DFT results

According to PBE, InScN2 (P3m1) (on the lattice of InAlN2) has a theoretical direct band gap of 2.042 eV.